Computed values

Q: What does ωB97X-D3(BJ) give for gaseous IrCl(OH)⁺ (singlet, cation of: chloro(hydroxo)iridium) (remark: a ground state's spin is unsure)?
A: The Ir–Cl interatomic distance is 2.082 Å, the Ir–O interatomic distance is 1.756 Å and the ∠Cl–Ir–O is 141 degrees.

Q: What does scalar-relativistic Hartree-Fock give for an isolated pair of neutral F and Cu atoms (lowest electronic state found, relative to the separate atoms) (remark: not checked against measurements)?
A: The interaction energy ΔE$_{int}$ at 0.15 Å is 8901.6 eV, the interaction energy ΔE$_{int}$ at 0.2 Å is 5043.0 eV, the interaction energy ΔE$_{int}$ at 0.25 Å is 3156.0 eV, the interaction energy ΔE$_{int}$ at 0.3 Å is 2128.5 eV, the interaction energy ΔE$_{int}$ at 0.35 Å is 1450.4 eV and the interaction energy ΔE$_{int}$ at 0.4 Å is 988.4 eV.

Task: estimate the transition-state theory on ωB97M-V//r²SCAN+rVV10 result for the reaction N-H* + Hf(MeCp)2Me(OMe) → N-Hf(MeCp)2(OMe)* + CH4 (Hf(MeCp)2Me(OMe) = methoxo(methyl)bis(methylcyclopentadienyl)hafnium) at a full inhibitor layer of butanal (bound by butanal → C4H8O*; 0.9 per nm²) on amorphous Si$_3$N$_4$, surface groups: 4.3 NH$_2$/nm² + 4.3 NH/nm² (1.16 nm² periodic slab, gas held at 10 Pa) (remark: not checked against measurements; its edge-sharing tetrahedra may be unusually reactive; one patch of a glass that a learned potential made; the slab has a lower form; with estimated vibrations).
Answer: Arrhenius activation energy of the reaction from the adsorbed state at 250 °C 1.08 eV, lg(k/s⁻¹) for the reaction starting from the adsorbed state, 250 °C 0.5, decadic logarithm of the reverse reaction rate constant, k in s⁻¹, at 250 °C -5.7 and lg of the reactive collision probability at the surface at 250 °C -7.3

Task: estimate the ωB97M-V/SMD//B3LYP-D4 result for Si-Si bond cleavage in Si(SiH$_3$)$_2$(OH)-SiH$_3$ (a cluster model of silicon) by HF$_2$⁻ in aqueous solution (explicit solvation by 4 further H2O, 1 mol dm⁻³ etchant, by an associative mechanism) (remark: this method missed its lab check).
Answer: maximum Gibbs energy rise from the reactants or any minimum to a later transition state at 25 °C 72.6 kJ/mol, log10 of the per-bond transition state theory rate in s⁻¹ at 25 °C in 1 M etchant 0.1 and log10 of the dilute-limit bimolecular TST rate constant per bond in M⁻¹ s⁻¹ at 25 °C 0.1

Task: estimate the r²SCAN+rVV10//rev-vdW-DF2 result for the elementary step AlCl2I* → AlCl2* + I* on the Al-terminated (110) surface of γ-TiAl (remark: the same calculation in rev-vdW-DF2 missed its lab check; the saddle is mainly another motion than the bond's breaking; the slab's lower magnetic state isn't used).
Answer: E$_{TS}$ − E$_{IS}$, with the adsorbed reactant as initial state 0.12 eV and apparent activation barrier, referenced to the gas-phase reactant -2.12 eV

Q: What does PBEsol + Boltzmann transport with a constant mean free path give for Ca2 Ge2 Sn1 (P4/mbm, No. 127) (structure optimized with r2SCAN) (remark: the same calculation in r2SCAN missed its lab check)?
A: The ordinary low-field Hall coefficient R$_H$ for B ∥ a at 295 K (negative for electrons) is -0.311 ×10⁻¹⁰ m³/C, the ordinary Hall resistivity per unit field ρ$_H$/B at 295 K for weak B along c (negative for electron-like conduction) is 7.79 ×10⁻¹⁰ m³/C and the direction-averaged ordinary low-field Hall coefficient R$_H$ at 295 K (negative for electrons) is 2.39 ×10⁻¹⁰ m³/C.

Task: estimate the r²SCAN result for an O atom (bonded to 2 Ga and 1 Zn at 1.78 to 2.00 Å) in amorphous Ga-Zn-O with Ga:Zn = 1:5 (defect-free, melt-quenched sample 1) (remark: such values missed their lab check; a learned potential made the glass).
Answer: C_Q(¹⁷O) 5.12 MHz and EFG tensor asymmetry 0.66

Task: estimate the scalar-relativistic ωB97M-V result for a neutral Sc atom interacting with a neutral Lu atom in vacuum (lowest-energy spin-unrestricted solution found) (remark: unlike r2SCAN's).
Answer: number of excess majority-spin electrons at a distance of 1.6 Å 0.00, number of excess majority-spin electrons at a distance of 1.8 Å 0.00, number of excess majority-spin electrons at a distance of 2 Å 0.00 and number of excess majority-spin electrons at a distance of 2.2 Å 2